First-principles data

* LiLaSe₂ (No. 166): HSE06, of the electrons alone, at long wavelengths birefringence magnitude 0.163, refractive index n 2.418